Computed values

substitutional N on the O site in amorphous In-Zn-O (In:Zn = 2:1), at an O site originally bonded to In at 2.13 Å, In at 2.17 Å, In at 2.18 Å, In at 2.24 Å; HSE (remark: a learned potential made the glass; not checked against measurements, and a related check on crystals missed; one site in one model); (1+/1−) thermodynamic transition level above the valence band edge: 1.68 eV
gas-phase dissociative electron attachment e⁻ + ZrCp2Cl2 → ZrCpCl2⁻ + Cp; r2SCAN-D4//ωB97X-D3(BJ) (remark: not checked against measurements; a ground state's spin is unsure); thermochemical threshold at 0 K: 2.55 eV
the reaction RuH(PF3)* → RuH* + PF3* on Ru/Si-terminated CsCl-type RuSi(110); optB88-vdW//rev-vdW-DF2 (remark: the same calculation in rev-vdW-DF2 missed its lab check); energy barrier for the surface reaction from the adsorbed initial state: 1.08 eV
alpha-Al2O3, C at the O position, charge -1, 1 unpaired electron, no free-carrier scattering, 1e20 defects/cm³, 300 K, relaxation-time approximation; PBEsol (partly with r2SCAN force constants) + T-matrix and Boltzmann transport (remark: the same calculation in r2SCAN missed its lab check on dopants that give free carriers; the defect's scattering is probably a little low; leaves out scattering by the defect's spin or reorientation); phonon frequency at 50% cumulative lattice thermal conductivity: 4.6 THz; phonon mean free path (MFP) at which cumulative κ reaches 50% of the total: 52 nm
reaction Co(CO)* → Co* + CO* on Si-terminated CoSi2(111) precovered with 16.1 Si per nm², 1.12 nm² cell; optB88-vdW//rev-vdW-DF2 (remark: this method puts whole depositions too far uphill); ΔE_rxn (species adsorbed separately): 1.83 eV
single Ga interstitial in amorphous SiOₓ, x = 1.5, charge +1, Fermi level at mid-gap, mean over cells' lowest sites; DD-PBE0 on r2SCAN geometries (remark: not checked against measurements; the glass is a bond-switching model); solution energy relative to an isolated Ga atom: -1.01 eV
a-InGaZnO4 obtained at a quenching rate of 270 K ps⁻¹, O atom (bonded to 4 In; 3.72 Å from the defect) at interstitial H (charge +1; as a hydroxyl; nearest metals Zn at 2.4 Å, Zn at 2.5 Å, Ga at 2.6 Å, In at 2.8 Å and Zn at 2.8 Å); r²SCAN (remark: not checked against measurements; a learned potential made the glass; includes a lasting rearrangement of the glass; without the cell's charged background, about 0.2 eV higher per unit of positive charge; with the core hole its sign may differ); initial-state contribution to the O 1s binding energy shift from the average over O atoms in the defect-free film: 0.20 eV; initial-state O 1s core-level binding energy shift relative to the same atom in the defect-free structure: 0.06 eV
zinc-blende AlP, Si at the Al position, charge +1, no free-carrier scattering, 1e20 defects/cm³; PBEsol (partly with r2SCAN force constants) + T-matrix and Boltzmann transport (remark: the same calculation in r2SCAN missed its lab check on dopants that give free carriers); phonon thermal conductivity at 300 K with the defect's mass mismatch but unchanged force constants: 82.6 W/mK
gas-phase DEA reaction SiH3Br + e⁻ → SiH2Br⁻ + H; B2GP-PLYP-D3(BJ)//ωB97X-D3(BJ) (remark: not checked against measurements); thermochemical threshold at 0 K: 1.88 eV
decomposition step of surface-bound cyclic CH(O)CHCH2CHCHCH to cyclic CH(O)CHCHCHCHCH plus adsorbed H on Ir(111); r2SCAN+rVV10//rev-vdW-DF2 (remark: not checked against measurements); ΔE_rxn (species adsorbed separately): -0.38 eV
β-Si3N4(0001) with 6.0 × 10¹⁴ NH2/cm² and 6.0 × 10¹⁴ NH/cm², etch step (*N)2(*NH)SiH + HF(g) + H2O(g) → (*N)2(*NH)SiF + H2(g) + H2O(g) (HF replacing H, with H2O as the proton's relay), 1.50 nm² cell; r2SCAN+rVV10 (remark: this method missed its lab check on barriers; a higher saddle may lie on the way); energy barrier from the adsorbed reactants to the transition state: 1.92 eV; transition-state energy relative to the separated reactants: 0.58 eV; energy barrier for the back reaction from the adsorbed product complex: 2.73 eV
amorphous SiO2 bearing 4.1 fluorine atoms per square nanometer, reaction Mo(CO)6 → Mo(CO)5* + CO, 1.45 nm² cell; r2SCAN+rVV10 (remark: not checked against measurements; one patch of a glass that a learned potential made; the slab has a lower form); reaction energy before product desorption, relative to the separated reactants: 0.88 eV; reaction energy including product desorption, relative to the separated reactants: 1.01 eV; desorption energy of the gaseous by-product: 0.13 eV
mono-Cl-terminated Ge(100)-(2×1) (one Cl bonded to each dimer atom), etch step (*Ge)GeCl3 + *Ge-Cl → *Ge-*Ge + GeCl4(g), where the two that stay were already bonded before the step (GeCl4 leaving, with a neighbour's Cl; once the site has reacted with 2 Cl2), 1.28 nm² cell; rev-vdW-DF2//r2SCAN+rVV10 (remark: r2SCAN+rVV10 missed its lab check on barriers; includes the strain of a crowded layer); forward activation energy: 0.21 eV; energy barrier of the back reaction from the adsorbed products: 0.57 eV
gas-phase reaction Ti(NHtBu)4 → Ti(NH2)(NHtBu)3 + Me2C=CH2; transition-state theory on ωB97M(2)//PBE0-D3(BJ) (remark: not checked against measurements); base-10 logarithm of the high-pressure limiting rate constant (in s⁻¹) at 200 °C: -16.8; base-10 logarithm of the high-pressure limiting rate constant (in s⁻¹) at 300 °C: -11.6; base-10 logarithm of the high-pressure limiting rate constant (in s⁻¹) at 400 °C: -7.9
reaction Sn(CH3)(OH)2-OSn(OH)2CH3 + HF (aqueous Sn–O cleavage, tin-oxo resist cluster model), 3 further explicit waters, etchant at 1 mol/L, a path on which the metal first binds the new group; ωB97M-V/SMD//B3LYP-D4 (remark: this method missed its lab check; includes the metal's uptake of water; the metal may hold too few waters; forms with a further bridge, which can be much lower, were left out); relative Gibbs energy of the pre-reactive complex (25 °C, separated reactants as zero): -4.4 kJ/mol; activation free energy from the separated reactants to the first transition state (Sn–F bond formation) at 25 °C: -4.3 kJ/mol; Gibbs energy change at 25 °C from the separated reactants to the first intermediate (bond uncleaved, metal bearing a new group other than water): -42.3 kJ/mol; free energy of the second transition state (2 hydrogen transfers) with respect to the isolated reactants at 25 °C: 4.6 kJ/mol; Gibbs free energy of the second intermediate (bond intact, new non-water ligand on the metal) relative to the separated reactants at 25 °C: -46.8 kJ/mol; free energy of the third transition state (3 hydrogen transfers) relative to the isolated reactants at 25 °C: -2.2 kJ/mol
ordered Hf0.5Zr0.5O2 (Pc, no. 7), Sr-C pair (Sr_Hf–C_O), polar orthorhombic phase, Hf and Zr in alternate (001) planes, charge +4, at a 3-fold site of O, C1 symmetry, local vibrational mode: the 2nd highest of 5; r²SCAN (remark: the structure changed as it relaxed); KE(defect C)/KE(mode): 0.72; fractional contribution to the kinetic energy of the mode from one oxygen atom located 1.29 Å from the defect carbon: 0.16; fractional contribution to the kinetic energy of the mode from one oxygen atom located 1.28 Å from the defect carbon: 0.11